First-principles data

Crystal	Space group	Functional	Incompressibility [GPa]
SnGe₃	Fmm2, #42	PET-OMAD-S (machine-learned potential)	51